compound & system & theory & remark & result \\
\hline
bare TiN(100) surface & ordered monolayer of the thiol C6HF5S (R-SH → RS* + ½ H2, R = pentafluorophenyl), molecular coverage 3.74 nm⁻², 2 per periodic cell & rev-vdW-DF2 & this kind of calculation missed its lab check; such changes were mostly too negative & change in work function on coating 2.62 eV \\
clean Ni(111) & ordered monolayer of the carboxylic acid C12H24O3 (R-COOH → RCOO* + ½ H2, R = 11-hydroxyundecyl), molecular coverage 5.5 nm⁻², 2 per periodic cell & r2SCAN+rVV10 on rev-vdW-DF2 geometries & this kind of calculation missed its lab check; such changes were mostly too negative & change in work function on coating -1.56 eV \\
bare Cu(100) & ordered monolayer of the sulfonic acid C6H6O3S (R-SO3H → RSO3* + ½ H2, R = phenyl), 3.94 molecules per nm², 2 per cell & r2SCAN+rVV10 on rev-vdW-DF2 geometries & this kind of calculation missed its lab check; such changes were mostly too negative & change in work function on coating -2.09 eV \\
adsorbate-free α-Al₂O₃(11̄02) & ordered monolayer of the thiol C10H5F17S (R-SH → RS* + H*, R = 1H,1H,2H,2H-perfluorodecyl, H* on a surface anion), molecular coverage 2.74 nm⁻², 2 per periodic cell & optB88-vdW on rev-vdW-DF2 geometries & this kind of calculation missed its lab check; such changes were mostly too negative & change in work function on coating (the step in the vacuum level, with no band bending) 0.54 eV \\
clean Au(111) & ordered monolayer of the amine C4H11N (R-NH2 → RNH2*, R = butyl), molecular coverage 4.58 nm⁻², 1 per periodic cell & r2SCAN+rVV10 on rev-vdW-DF2 geometries & this kind of calculation missed its lab check; such changes were mostly too negative; without the herringbone reconstruction & change in work function on coating -2.69 eV \\
bare GaN(10-10) & ordered monolayer of the phosphonic acid C7H9O3P (R-PO(OH)2 → RPO3H* + H*, R = benzyl, H* on a surface anion), 4.06 molecules per nm², 2 per cell & BEEF-vdW on rev-vdW-DF2 geometries & this kind of calculation missed its lab check; such changes were mostly too negative; protons moved, so the layer isn't quite the equation's product & change in work function on coating (the step in the vacuum level, with no band bending) 0.79 eV \\
bare Ta(110) & ordered monolayer of the phosphonic acid C10H6F17O3P (R-PO(OH)2 → RPO3* + H2, R = 1H,1H,2H,2H-perfluorodecyl), 2.61 molecules per nm², 1 per cell & optB88-vdW on rev-vdW-DF2 geometries & this kind of calculation missed its lab check; such changes were mostly too negative; noisy by about 0.05 eV & change in work function on coating -1.36 eV \\